Calculated properties

At the r²SCAN+rVV10 level, PdF2 (P21/c) shows a Pd–F nearest-neighbor distance of 1.98 angstrom. At the DFT (r2SCAN) level, tetragonal LiCeSbO (P4/nmm, No. 129) shows a bulk resistivity times mean free path along the axis where the product is largest of 398 ×10⁻¹⁶ Ω m². At the DFT (r2SCAN) level, Mg2Au6Ga (P42/mnm) shows a heat of formation of -0.37 eV per atom. At the DFT (r2SCAN) level, monoclinic Ca₂Cu₂ThS₅ (C2/m, No. 12) shows a hole effective mass along the b axis of 1.2 m_e, a hole effective mass at 2° from the a axis of 1.5 m_e and a m* of holes at 2° from the normal to (001) of 15 m_e.